At the GGA-PBEsol level, K2PtI2Br2 [Cmmm] shows an average distance from I to the nearest atom of 2.604 Å.
At the DFT-LDA level, V substituting for Pt in 1T-PtS2 [P-3m1] (11.1% V) shows a maximum local spin moment of 1.292 μB.
At the GGA-PBEsol level, the (001) surface of PdNi2Sn4 [C2/m] (slab thickness = 10.1 Å) shows a DOS near EF (about ±0.2 eV) of 0.577 states/eV per atom.
At the r2SCAN meta-GGA level, W2Mo2NbCrC6 [Cm] shows a theoretical energy gap of 0.0 eV.
According to r2SCAN meta-GGA, a neutral nickel antisite on the platinum site (NiPt) (site 3 of 3) in La2Pt4NiGa3 [P-4m2] (30-atom simulation cell) has a mean radial displacement of the defect's first coordination shell (positive outward) of -0.190 Å and a maximum host-atom displacement of 0.301 Å.
At the HSE06 hybrid DFT level, the (110) surface of AuO [P21/c] (slab thickness = 14.0 Å) shows a theoretical energy gap of 0.5 eV.
According to MS-B86bl, the (001) surface of Mg2GaAl2 [P2/m] (6.9 Å film) has a work function φ of 4.0 eV.
At the r2SCAN meta-GGA level, V5Mn6Ga [C2/m] (remark: doubtful) shows a DOS near EF (about ±0.4 eV) of 0.521 states/eV per atom, a spin polarization near the Fermi level of 8.27 % and a maximum local spin moment of 2.871 μB.
At the HSE06 hybrid DFT level, the (110) surface of Ce2Si7 [Cmmm] (slab thickness = 11.4 Å) shows a work function φ of 4.3 eV.
According to r2SCAN+SOC, the (0001) surface of Ba3SrPt3 [R-3] (12.0 Å film) has a DOS near EF (about ±0.2 eV) of 0.509 states/eV per atom.
According to GGA-PBEsol, the (11-20) surface of Ca2Cu2AsSb [P-6m2] (slab thickness = 8.6 Å) has a surface energy of 1.0 J/m².
According to GGA-PBEsol, a neutral Sr interstitial in SrRhO6At [P312] (27-atom cell) has a theoretical largest Eg near the Fermi energy of 1.009 eV and a theoretical electronic gap between occupied and empty levels of 0.000 eV.
At the GGA-PBEsol level, CuAg3Cd2Ge2S2Te6 [P1] shows an average volume per atom of 28 Å³ per atom.
At the r2SCAN meta-GGA level, a neutral iridium antisite on the silicon site (IrSi) (next to 8 Ru) in Ru7IrSi8 [Fmmm] (32-atom simulation cell) shows a mean radial displacement of the defect's first coordination shell (positive outward) of 0.074 Å and a maximum host-atom displacement of 0.077 Å.
According to GGA-PBEsol, the (110) surface of Fe4Co3PtNi2 [P4mm] (slab thickness = 8.0 Å) has a DOS near EF (about ±0.2 eV) of 0.818 states/eV per atom, a spin polarization near the Fermi level of -56.56 % and a maximum local spin moment of 2.958 μB.
At the r2SCAN meta-GGA level, MgPdGa [I4mm] shows a lattice parameter along the a axis of 3.269 Å and a unit-cell parameter c of 8.898 Å.